Calculated properties

gaseous GaF3(NCMe), name: (acetonitrile)trifluorogallium | binary-encounter-Bethe (BEB) theory on G0W0 levels//ωB97X-D3(BJ) (remark: not checked against measurements) | peak position of the electron-impact ionization cross section: 102 eV
gaseous Sb(OEt)3, name: triethoxoantimony | binary-encounter-Bethe (BEB) theory on G0W0 levels//ωB97X-D3(BJ) (remark: not checked against measurements) | peak position of the electron-impact ionization cross section: 77 eV
gaseous SbH2(OiPr), name: dihydrido(isopropoxo)antimony | binary-encounter-Bethe (BEB) theory on G0W0 levels//ωB97X-D3(BJ) (remark: not checked against measurements) | peak position of the electron-impact ionization cross section: 70 eV
gaseous C2HCl3, name: trichloroethylene | binary-encounter-Bethe (BEB) theory on G0W0 levels//ωB97X-D3(BJ) (remark: not checked against measurements) | peak position of the electron-impact ionization cross section: 71 eV